Calculated properties

Crystal  Case  Theory  Remark  ¹⁷O QCC (C_Q) [MHz]
InGaZnO4 with an amorphous structure  O atom (bonded to 1 In and 2 Zn; 3.66 Å from the defect) at interstitial H (charge -1; as H on metal; nearest metals Zn at 1.8 Å, In at 2.0 Å, Ga at 2.8 Å, Ga at 3.1 Å and In at 3.2 Å)  LAK on r2SCAN geometries  such values missed their lab check; a learned potential made the glass; usually not the lowest form at this charge  2.84